HSE06 hybrid DFT predicts that Ga on Hf's site next to a vacancy of O in HfZrO4 (Pc) (polar orthorhombic phase, Hf and Zr in alternate (001) planes, charge -2, spin 1/2, on the O site with 2 Hf and 1 Zr at a mean 2.11 Å, about C1 symmetry, nucleus: Zr with 7 O at 2.05 to 2.30 Å, with the most spin) (remark: hardly checked against measurements for such a metal; the orbital term is left out, and may be large; the isotropic part lacks core polarization) has an axial ⁹¹Zr hyperfine coupling b (A∥ = a + 2b) of -12.6 MHz.
HSE06 hybrid DFT predicts that Si on Ge's site in free-standing monolayer GeS (puckered) (remark: such sites, shapes and spins missed their lab check) has a net spin moment (charge 0) of 0.0 μB, a distance from the Si atom to its nearest neighbour, S (charge 0) of 2.09 Å, a Bader charge of the Si atom (charge 0) of 1.76 e, a net spin moment (charge -1) of 1 μB, a distance from the Si atom to its nearest neighbour, S (charge -1) of 2.11 Å and a Bader charge of the Si atom (charge -1) of 1.73 e.
DFT (PBEsol) predicts that a single W adatom on Ru(0001) with Mg in a quarter of its top layer (remark: the added element's arrangement is assumed) has a distance to the nearest Ru atom (at its lowest site) of 2.34 Å, a height above the clean surface's outermost atom (at its lowest site) of 1.05 Å, a Bader charge (at its lowest site) of 0.20 e and a magnitude of its Hirshfeld spin moment (at its lowest site) of 0.00 μB.
HISS gives a vacancy on the oxygen sublattice complexed with nitrogen substituting for oxygen in m-hafnium oxide (at O sites with 4 Hf neighbors (average 2.20 Å) and 4 Hf neighbors (average 2.20 Å), spin moment 1 μB in the 0 charge state and 0 μB in the -1 charge state, with the 0 charge state in a metastable structure) (remark: the host also self-traps holes; such values missed their lab check) an emission width at 0 K (hole capture at charge -1) of 0.50 eV.
B3LYP-D4/C-PCM gives the first transition state in the aqueous cleavage of the Sn-O bond of Sn(OH)3-OSi(OH)3 (a cluster model of a silicate of Sn) by H3PO4 (3 further explicit waters, etchant at 1 mol/L, a path on which the metal first binds the new group; at this point: Sn-O forms and H transfer) a Sn-O distance (bond to the leaving group) of 1.986 Å, a magnitude of the imaginary frequency of 46 cm-1, a Sn-O distance (forming bond) of 2.954 Å and an angle between the forming bond and the bond to the leaving group of 78 degrees.
HSE06 on r²SCAN geometries predicts that an O atom (bonded to 3 In and 1 Zn; 3.05 Å from the defect) at an O vacancy holding two H (charge +2; as one H on metal and a hydroxyl; the missing O was bonded to 2 In, 1 Ga and 1 Zn; nearest metals In at 2.2 Å, Zn at 2.2 Å, In at 2.3 Å, Ga at 2.3 Å and In at 3.4 Å) in amorphous In-Ga-Zn oxide (In:Ga:Zn = 5:1:3) (remark: such values missed their lab check; a learned potential made the glass) has a quadrupole coupling C_Q of ¹⁷O of -3.63 MHz.
HSE06 hybrid DFT predicts that ruthenium in an interstitial position in 4H-silicon carbide (spin magnetic moments of 0 and 1 μB in charge states 0 and -1, respectively) (remark: one charge is never the lowest (negative U); such values missed their lab check) has a relaxation energy (charge 0, from the geometry of charge -1) of 0.56 eV, a Huang Rhys factor (charge 0, from the geometry of charge -1) of 18, an effective phonon energy (charge 0, along the 0/-1 configuration coordinate) of 28 meV, a relaxation energy (charge -1, from the geometry of charge 0) of 0.78 eV, a Huang Rhys factor (charge -1, from the geometry of charge 0) of 20 and an effective phonon energy (charge -1, along the 0/-1 configuration coordinate) of 35 meV.
r2SCAN meta-GGA predicts that an O atom (bonded to 1 In and 2 Ga; 2.84 Å from the defect) at interstitial H (charge -1; as H on metal; nearest metals Ga at 1.5 Å, Ga at 2.6 Å, Ga at 2.7 Å, In at 2.8 Å and Ga at 3.1 Å) in indium gallium oxide (amorphous, 1 In per 5 Ga) (remark: such values missed their lab check; a learned potential made the glass; usually not the lowest form at this charge; includes a lasting rearrangement of the glass) has a quadrupole coupling C_Q of ¹⁷O of -5.47 MHz and a field-gradient asymmetry η of 0.71.